First-principles data

[harmonic transition-state theory on optB88-vdW//rev-vdW-DF2] reaction Co(tmeda)(CH3)Cl* → Co(tmeda)Cl* + CH3* on Al/Co-terminated CoAl(110), tmeda: tetramethylethylenediamine (remark: the same calculation in rev-vdW-DF2 missed its lab check on barriers): decadic logarithm of the forward rate coefficient in s⁻¹ at 200 °C = 12.8, decadic logarithm of the forward rate coefficient in s⁻¹ at 300 °C = 12.8, decadic logarithm of the forward rate coefficient in s⁻¹ at 400 °C = 12.9, log10 of the site-normalized backward rate constant in s⁻¹ at unit coverages, 300 °C = 4.6
[harmonic transition-state theory on RPBE//rev-vdW-DF2] surface reaction CH₂CO_ads → CH₂C_ads + O_ads on single-crystal Rh(111): decadic logarithm of the forward rate coefficient in s⁻¹ at 200 °C = -1.6, decadic logarithm of the forward rate coefficient in s⁻¹ at 300 °C = 0.9, decadic logarithm of the forward rate coefficient in s⁻¹ at 400 °C = 2.7, log10 of the site-normalized backward rate constant in s⁻¹ at unit coverages, 300 °C = -0.8, log10 of the reaction probability per incident gas molecule at 300 °C = -10.3
[harmonic transition-state theory on rev-vdW-DF2] surface reaction Ru(CH₃)Cl₃* + H* ⟶ RuCl₃* + CH₄* on the Ru(0001) slab (remark: this method missed its lab check on barriers; the saddle is only one stage's, and another may be higher; DFT didn't follow the whole path): log10 of the forward rate constant in s⁻¹ at 200 °C, per site at unit coverages = 5.9, log10 of the forward rate constant in s⁻¹ at 300 °C, per site at unit coverages = 7.2, log10 of the forward rate constant in s⁻¹ at 400 °C, per site at unit coverages = 8.2, log10 of the site-normalized backward rate constant in s⁻¹ at unit coverages, 300 °C = 9.0
[harmonic transition-state theory on r2SCAN+rVV10//rev-vdW-DF2] surface reaction cyclo[CH(SiCl₂)CHCHCHCH](ads) → Cp(ads) + SiCl₂(ads) on Si-terminated hexagonal MoSi₂(101̄1) (remark: the same calculation in rev-vdW-DF2 missed its lab check on barriers): decadic logarithm of the forward rate coefficient in s⁻¹ at 200 °C = 1.4, decadic logarithm of the forward rate coefficient in s⁻¹ at 300 °C = 3.6, decadic logarithm of the forward rate coefficient in s⁻¹ at 400 °C = 5.1, log10 of the site-normalized backward rate constant in s⁻¹ at unit coverages, 300 °C = 6.0
[harmonic transition-state theory on rev-vdW-DF2] cyclo[CH(O)CHCH₂CHCHCH]* → cyclo[CCH(O)CHCH₂CHCH]* + H* on Ir(211) (remark: this method missed its lab check on barriers): decadic logarithm of the forward rate coefficient in s⁻¹ at 200 °C = 3.8, decadic logarithm of the forward rate coefficient in s⁻¹ at 300 °C = 5.4, decadic logarithm of the forward rate coefficient in s⁻¹ at 400 °C = 6.5, log10 of the site-normalized backward rate constant in s⁻¹ at unit coverages, 300 °C = 5.1
[harmonic transition-state theory on optB88-vdW//rev-vdW-DF2] hydrogen transfer from adsorbed Ta(NH₃)I₅ to the N-terminated ε-TaN(101̄1) surface to form adsorbed Ta(NH₂)I₅ (remark: the same calculation in rev-vdW-DF2 missed its lab check on barriers; further bonds break past the saddle): decadic logarithm of the forward rate coefficient in s⁻¹ at 200 °C = 11.0, decadic logarithm of the forward rate coefficient in s⁻¹ at 300 °C = 11.3, decadic logarithm of the forward rate coefficient in s⁻¹ at 400 °C = 11.6, log10 of the site-normalized backward rate constant in s⁻¹ at unit coverages, 300 °C = 0.2
[harmonic transition-state theory on r2SCAN+rVV10//rev-vdW-DF2] surface reaction N₂H₄* + Cl* ⟶ NH₂NH* + HCl* on the Mo(110) slab (remark: the same calculation in rev-vdW-DF2 missed its lab check on barriers; only an estimate, as no saddle converged): log10 of the forward rate constant in s⁻¹ at 200 °C, per site at unit coverages = -7.7, log10 of the forward rate constant in s⁻¹ at 300 °C, per site at unit coverages = -3.9, log10 of the forward rate constant in s⁻¹ at 400 °C, per site at unit coverages = -1.1, log10 of the site-normalized backward rate constant in s⁻¹ at unit coverages, 300 °C = 5.6
[harmonic transition-state theory on rev-vdW-DF2] Al(CH₃)Cl* → AlCl* + CH₃* on Al/Ir-terminated IrAl(110) (remark: this method missed its lab check on barriers; no saddle was found on the path): decadic logarithm of the forward rate coefficient in s⁻¹ at 200 °C = 8.8, decadic logarithm of the forward rate coefficient in s⁻¹ at 300 °C = 9.5, decadic logarithm of the forward rate coefficient in s⁻¹ at 400 °C = 10.0, log10 of the site-normalized backward rate constant in s⁻¹ at unit coverages, 300 °C = 8.3
[harmonic transition-state theory on optB88-vdW//rev-vdW-DF2] H abstraction from adsorbed BHOC(CH₃)(CHC(CH₃)(O)), giving BOC(CH₃)(CHC(CH₃)(O))* + H*, on Cu(111) (remark: the same calculation in rev-vdW-DF2 missed its lab check on barriers): decadic logarithm of the forward rate coefficient in s⁻¹ at 200 °C = 9.6, decadic logarithm of the forward rate coefficient in s⁻¹ at 300 °C = 10.2, decadic logarithm of the forward rate coefficient in s⁻¹ at 400 °C = 10.7, log10 of the site-normalized backward rate constant in s⁻¹ at unit coverages, 300 °C = 10.1
[harmonic transition-state theory on r2SCAN+rVV10//rev-vdW-DF2] MoO₂(NH₃)Br* → MoO₂(NH₃)* + Br* on the Mo/N-terminated β-Mo₂N(001) surface (remark: the same calculation in rev-vdW-DF2 missed its lab check on barriers; the barrier may be too low, as DFT didn't follow the whole path): decadic logarithm of the forward rate coefficient in s⁻¹ at 200 °C = 8.8, decadic logarithm of the forward rate coefficient in s⁻¹ at 300 °C = 9.5, decadic logarithm of the forward rate coefficient in s⁻¹ at 400 °C = 9.9, log10 of the site-normalized backward rate constant in s⁻¹ at unit coverages, 300 °C = 3.5
[harmonic transition-state theory on rev-vdW-DF2] HCl* dissociation to Cl* and H* on the Al-terminated θ-CuAl₂(001) surface (remark: this method missed its lab check on barriers): decadic logarithm of the forward rate coefficient in s⁻¹ at 200 °C = 12.0, decadic logarithm of the forward rate coefficient in s⁻¹ at 300 °C = 12.0, decadic logarithm of the forward rate coefficient in s⁻¹ at 400 °C = 12.0, log10 of the site-normalized backward rate constant in s⁻¹ at unit coverages, 300 °C = -0.4, log10 of the reaction probability per incident gas molecule at 300 °C = -0.4
[harmonic transition-state theory on r2SCAN+rVV10//rev-vdW-DF2] the reaction Rh(CH3CH(CH2)CH3)F2* → Rh(CH3CH(CH2)CH3)F* + F* on Al/Rh-terminated RhAl(110) (remark: the same calculation in rev-vdW-DF2 missed its lab check on barriers; further bonds break past the saddle): decadic logarithm of the forward rate coefficient in s⁻¹ at 200 °C = 5.8, decadic logarithm of the forward rate coefficient in s⁻¹ at 300 °C = 7.1, decadic logarithm of the forward rate coefficient in s⁻¹ at 400 °C = 8.0, log10 of the site-normalized backward rate constant in s⁻¹ at unit coverages, 300 °C = 4.2
[harmonic transition-state theory on RPBE//rev-vdW-DF2] *Ru(C₂H₅)F₄ → *Ru(C₂H₄)F₄ + *H on RuAl(100) (Al-terminated): decadic logarithm of the forward rate coefficient in s⁻¹ at 200 °C = -12.5, decadic logarithm of the forward rate coefficient in s⁻¹ at 300 °C = -8.3, decadic logarithm of the forward rate coefficient in s⁻¹ at 400 °C = -5.3, log10 of the site-normalized backward rate constant in s⁻¹ at unit coverages, 300 °C = -7.7
[harmonic transition-state theory on RPBE//rev-vdW-DF2] the reaction CH4* → CH3* + H* on Ni/Si-terminated NiSi(010) (axes b < a < c): decadic logarithm of the forward rate coefficient in s⁻¹ at 200 °C = -4.7, decadic logarithm of the forward rate coefficient in s⁻¹ at 300 °C = -2.1, decadic logarithm of the forward rate coefficient in s⁻¹ at 400 °C = -0.3, log10 of the site-normalized backward rate constant in s⁻¹ at unit coverages, 300 °C = -1.8, log10 of the reaction probability per incident gas molecule at 300 °C = -15.4
[harmonic transition-state theory on optB88-vdW//rev-vdW-DF2] reaction CH2CCH* → CH2C* + CH* on Si/Ti-terminated C54-TiSi2(131) (axes a < b < c) (remark: the same calculation in rev-vdW-DF2 missed its lab check on barriers; a much lower path may exist): decadic logarithm of the forward rate coefficient in s⁻¹ at 200 °C = 1.9, decadic logarithm of the forward rate coefficient in s⁻¹ at 300 °C = 3.9, decadic logarithm of the forward rate coefficient in s⁻¹ at 400 °C = 5.3, log10 of the site-normalized backward rate constant in s⁻¹ at unit coverages, 300 °C = 3.2
[harmonic transition-state theory on RPBE//rev-vdW-DF2] the reaction Ni(tmeda)Cl* → NiCl* + tmeda* on Al/Ni-terminated NiAl(110), tmeda: tetramethylethylenediamine: decadic logarithm of the forward rate coefficient in s⁻¹ at 200 °C = 8.1, decadic logarithm of the forward rate coefficient in s⁻¹ at 300 °C = 9.0, decadic logarithm of the forward rate coefficient in s⁻¹ at 400 °C = 9.7, log10 of the site-normalized backward rate constant in s⁻¹ at unit coverages, 300 °C = 11.4
[harmonic transition-state theory on r2SCAN+rVV10//rev-vdW-DF2] the reaction H2O* + I* → HI* + OH* on Ni(111) (remark: the same calculation in rev-vdW-DF2 missed its lab check on barriers): log10 of the forward rate constant in s⁻¹ at 200 °C, per site at unit coverages = -6.9, log10 of the forward rate constant in s⁻¹ at 300 °C, per site at unit coverages = -3.7, log10 of the forward rate constant in s⁻¹ at 400 °C, per site at unit coverages = -1.4, log10 of the site-normalized backward rate constant in s⁻¹ at unit coverages, 300 °C = 9.5
[harmonic transition-state theory on rev-vdW-DF2] surface reaction BHCl₂_ads → BCl₂_ads + H_ads on single-crystal W(110) (remark: this method missed its lab check on barriers): decadic logarithm of the forward rate coefficient in s⁻¹ at 200 °C = 9.3, decadic logarithm of the forward rate coefficient in s⁻¹ at 300 °C = 10.1, decadic logarithm of the forward rate coefficient in s⁻¹ at 400 °C = 10.7, log10 of the site-normalized backward rate constant in s⁻¹ at unit coverages, 300 °C = 9.9, log10 of the reaction probability per incident gas molecule at 300 °C = 0.0
[harmonic transition-state theory on RPBE//rev-vdW-DF2] SiHN(CH₃)₂(ads) → N(CH₃)₂(ads) + SiH(ads) on PtSi(011) with Si termination, axes b < a < c: decadic logarithm of the forward rate coefficient in s⁻¹ at 200 °C = 7.4, decadic logarithm of the forward rate coefficient in s⁻¹ at 300 °C = 8.4, decadic logarithm of the forward rate coefficient in s⁻¹ at 400 °C = 9.2, log10 of the site-normalized backward rate constant in s⁻¹ at unit coverages, 300 °C = 6.1
[harmonic transition-state theory on optB88-vdW//rev-vdW-DF2] reaction ZrCl2* + H* → ZrCl* + HCl* on Si-terminated ZrSi2(021) (axes c < a < b) (remark: the same calculation in rev-vdW-DF2 missed its lab check on barriers): log10 of the forward rate constant in s⁻¹ at 200 °C, per site at unit coverages = -8.3, log10 of the forward rate constant in s⁻¹ at 300 °C, per site at unit coverages = -4.5, log10 of the forward rate constant in s⁻¹ at 400 °C, per site at unit coverages = -1.7, log10 of the site-normalized backward rate constant in s⁻¹ at unit coverages, 300 °C = 12.8
[harmonic transition-state theory on optB88-vdW//rev-vdW-DF2] *CH₃NH → *CH₃N + *H on CoSi₂(111) (Si-terminated) (remark: the same calculation in rev-vdW-DF2 missed its lab check on barriers): decadic logarithm of the forward rate coefficient in s⁻¹ at 200 °C = -0.5, decadic logarithm of the forward rate coefficient in s⁻¹ at 300 °C = 2.0, decadic logarithm of the forward rate coefficient in s⁻¹ at 400 °C = 3.7, log10 of the site-normalized backward rate constant in s⁻¹ at unit coverages, 300 °C = 6.3
[harmonic transition-state theory on RPBE//rev-vdW-DF2] adsorbed TaBr₂ + adsorbed H → adsorbed TaBr + adsorbed HBr on Si-terminated TaSi₂(101̄2): log10 of the forward rate constant in s⁻¹ at 200 °C, per site at unit coverages = -0.7, log10 of the forward rate constant in s⁻¹ at 300 °C, per site at unit coverages = 1.7, log10 of the forward rate constant in s⁻¹ at 400 °C, per site at unit coverages = 3.4, log10 of the site-normalized backward rate constant in s⁻¹ at unit coverages, 300 °C = 10.4
[harmonic transition-state theory on rev-vdW-DF2] H-loss step CH₃CNCH₃* → CH₃NCCH₂* + H* on the ScSi(010) slab (Sc/Si-terminated, bulk cell edges c < a < b) (remark: this method missed its lab check on barriers; the program warned about an electronic state): decadic logarithm of the forward rate coefficient in s⁻¹ at 200 °C = 5.6, decadic logarithm of the forward rate coefficient in s⁻¹ at 300 °C = 6.7, decadic logarithm of the forward rate coefficient in s⁻¹ at 400 °C = 7.4
[harmonic transition-state theory on RPBE//rev-vdW-DF2] the reaction Ni(CH2CHCH2)2* → Ni(CH2CHCH2)(CH2CHCH)* + H* on Si-terminated NiSi2(111): decadic logarithm of the forward rate coefficient in s⁻¹ at 200 °C = -0.3, decadic logarithm of the forward rate coefficient in s⁻¹ at 300 °C = 2.0, decadic logarithm of the forward rate coefficient in s⁻¹ at 400 °C = 3.7, log10 of the site-normalized backward rate constant in s⁻¹ at unit coverages, 300 °C = 3.1, log10 of the reaction probability per incident gas molecule at 300 °C = -3.3